the gas-phase protolysis CrO2Cl2 + CH3CH(CH3)OH → CrO2(CH3CH(CH3)O)Cl + HCl | ωB97X-D3(BJ) | Cr-O distance (new bond in the first product): 1.71 Å | Cr-O Mayer bond order (new bond in the first product): 1.05 | Hirshfeld charge on the Cr in the first product: 0.73 e | H-Cl distance (new bond in the second product): 1.28 Å | H-Cl Mayer bond order (new bond in the second product): 0.99